First-principles data

SiHI2* on Si-terminated CoSi2(111) precovered by PF3* at 1.8 nm⁻², 1.12 nm² cell by rev-vdW-DF2 -> minimum bond length from adsorbed-species silicon to surface cobalt 2.29 Å, d_min(Si_ads-Si_surf) 2.83 Å, internal I-Si bond length of the adsorbate 2.54 Å, internal Si-H bond length of the adsorbate 1.50 Å
SiH3(ads) on (Co,Si)-terminated CoSi(100) with CH2CHCH2(ads) already present at 3.4 nm⁻², 1.17 nm² cell by rev-vdW-DF2 (remark: the layer rearranges into a higher form than its reference, and a lower one may exist) -> minimum bond length from adsorbed-species silicon to surface cobalt 2.29 Å, d_min(Si_ads-Si_surf) 2.49 Å, minimum bond length from adsorbed-species hydrogen to surface cobalt 1.60 Å, longest Si–H bond in the adsorbed species 1.73 Å